First-principles data

According to PBEsol, LiZr3O6 (Cm) has a DOS near E_F (about ±0.2 eV) of 0.399 states/eV per atom.